Simulation summary

Crystal; Space group; System; Theory; Remark; Result
Co (cobalt metal); #225; point defect O(i), ferromagnetic state, in equilibrium with 1 bar H2O and 1 bar H2, in the absence of compound formation; r2SCAN on rescaled RPBE geometries; "the same calculation in RPBE missed its lab check on heats of solution; this functional tends to overestimate metals' moments"; "log10 of the oxygen solubility (atoms per host atom) at 100 °C -29.1; log10 of the oxygen solubility (atoms per host atom) at 400 °C -17.0; log10 of the oxygen solubility (atoms per host atom) at 800 °C -11.3"
Mo; Im-3m; O trapped at a vacancy, vacancies in equilibrium, under 1 bar each of H2O and H2, if no compound forms; PBEsol on rescaled r2SCAN geometries; not checked against measurements; "log10 of the oxygen solubility (atoms per host atom) at 100 °C -34.5; log10 of the oxygen solubility (atoms per host atom) at 400 °C -19.6; log10 of the oxygen solubility (atoms per host atom) at 800 °C -12.6"
Ti (titanium); #194; point defect O(i), P_O2 = 1 bar, solid solution only, compounds not considered; r2SCAN+rVV10 on rescaled r2SCAN geometries; "the same calculation in r2SCAN missed its lab check on heats of solution; beyond the dilute limit, so only a formal value"; "log10 of the oxygen solubility (atoms per host atom) at 100 °C 78.6; log10 of the oxygen solubility (atoms per host atom) at 400 °C 41.5; log10 of the oxygen solubility (atoms per host atom) at 800 °C 24.3"
Ru (elemental ruthenium); #194; bound vacancy–oxygen pair, equilibrium vacancies, 1 bar O2, compound formation excluded; r²SCAN; not checked against measurements; "log10 of the oxygen solubility (atoms per host atom) at 100 °C -23.7; log10 of the oxygen solubility (atoms per host atom) at 400 °C -15.1; log10 of the oxygen solubility (atoms per host atom) at 800 °C -11.1"
Mo3Al; Pm-3n; interstitial O, under 1 bar of O2, if no compound forms; r2SCAN+rVV10 on rescaled r2SCAN geometries; not checked against measurements; "log10 of the oxygen solubility (atoms per host atom) at 100 °C -3.1; log10 of the oxygen solubility (atoms per host atom) at 400 °C -3.5; log10 of the oxygen solubility (atoms per host atom) at 800 °C -3.6"
W (wolfram); #223; point defect O(i), P_H2O = P_H2 = 1 bar, solid solution only, compounds not considered; r2SCAN+rVV10 on rescaled r2SCAN geometries; the same calculation in r2SCAN missed its lab check on heats of solution; "log10 of the oxygen solubility (atoms per host atom) at 100 °C -27.2; log10 of the oxygen solubility (atoms per host atom) at 400 °C -16.2; log10 of the oxygen solubility (atoms per host atom) at 800 °C -10.9"
NiAl; Pm-3m; interstitial O, under 1 bar of O2, if no compound forms; r2SCAN+rVV10 on rescaled r2SCAN geometries; "not checked against measurements; beyond the dilute limit, so only a formal value"; "log10 of the oxygen solubility (atoms per host atom) at 100 °C 4.8; log10 of the oxygen solubility (atoms per host atom) at 400 °C 1.3; log10 of the oxygen solubility (atoms per host atom) at 800 °C -0.3"
Os (osmium); #194; point defect O(i), P_O2 = 1 bar, solid solution only, compounds not considered; RPBE on rescaled r2SCAN geometries; the same calculation in r2SCAN missed its lab check on heats of solution; "log10 of the oxygen solubility (atoms per host atom) at 100 °C -44.6; log10 of the oxygen solubility (atoms per host atom) at 400 °C -26.9; log10 of the oxygen solubility (atoms per host atom) at 800 °C -18.7"
Ta (elemental tantalum); #229; bound vacancy–oxygen pair, equilibrium vacancies, 1 bar O2, compound formation excluded; r2SCAN+rVV10 on rescaled r2SCAN geometries; "not checked against measurements; beyond the dilute limit, so only a formal value"; "log10 of the oxygen solubility (atoms per host atom) at 100 °C 22.9; log10 of the oxygen solubility (atoms per host atom) at 400 °C 11.0; log10 of the oxygen solubility (atoms per host atom) at 800 °C 5.5"
PtAl2 (platinum dialuminide); #225; point defect O(i), P_O2 = 1 bar, solid solution only, compounds not considered; PBEsol on rescaled r2SCAN geometries; "not checked against measurements; a lower, broken-up form of the interstitial isn't counted; beyond the dilute limit, so only a formal value"; "log10 of the oxygen solubility (atoms per host atom) at 100 °C 16.9; log10 of the oxygen solubility (atoms per host atom) at 400 °C 7.8; log10 of the oxygen solubility (atoms per host atom) at 800 °C 3.6"
Nb; Im-3m; O trapped at a vacancy, vacancies in equilibrium, under 1 bar each of H2O and H2, if no compound forms; r²SCAN; "not checked against measurements; beyond the dilute limit, so only a formal value"; "log10 of the oxygen solubility (atoms per host atom) at 400 °C -1.7; log10 of the oxygen solubility (atoms per host atom) at 800 °C -1.4"
Pt (platinum); #225; point defect O(i), P_O2 = 1 bar, solid solution only, compounds not considered; RPBE on rescaled r2SCAN geometries; "the same calculation in r2SCAN missed its lab check on heats of solution; run without spin, though r2SCAN would give the crystal moments"; "log10 of the oxygen solubility (atoms per host atom) at 100 °C -29.1; log10 of the oxygen solubility (atoms per host atom) at 400 °C -18.2; log10 of the oxygen solubility (atoms per host atom) at 800 °C -13.0"
CoAl (cobalt monoaluminide); #221; point defect O(i), P_H2O = P_H2 = 1 bar, solid solution only, compounds not considered; PBEsol on rescaled r2SCAN geometries; "not checked against measurements; run without spin, though r2SCAN would give the crystal moments"; "log10 of the oxygen solubility (atoms per host atom) at 100 °C -33.3; log10 of the oxygen solubility (atoms per host atom) at 400 °C -19.1; log10 of the oxygen solubility (atoms per host atom) at 800 °C -12.4"
RuSi (ruthenium monosilicide); #221; point defect O(i), P_O2 = 1 bar, solid solution only, compounds not considered; PBEsol on rescaled r2SCAN geometries; not checked against measurements; "log10 of the oxygen solubility (atoms per host atom) at 100 °C -26.3; log10 of the oxygen solubility (atoms per host atom) at 400 °C -16.3; log10 of the oxygen solubility (atoms per host atom) at 800 °C -11.7"
Ag (metallic silver); #225; bound vacancy–oxygen pair, equilibrium vacancies, 1 bar O2, compound formation excluded; RPBE on rescaled r2SCAN geometries; not checked against measurements; "log10 of the oxygen solubility (atoms per host atom) at 100 °C -13.7; log10 of the oxygen solubility (atoms per host atom) at 400 °C -8.9; log10 of the oxygen solubility (atoms per host atom) at 800 °C -6.6"
V (vanadium metal); #229; point defect O(i), P_H2O = P_H2 = 1 bar, solid solution only, compounds not considered; r²SCAN; "this method missed its lab check on heats of solution; run without spin, though r2SCAN would give the crystal moments; beyond the dilute limit, so only a formal value"; "log10 of the oxygen solubility (atoms per host atom) at 100 °C 31.8; log10 of the oxygen solubility (atoms per host atom) at 400 °C 16.8; log10 of the oxygen solubility (atoms per host atom) at 800 °C 10.1"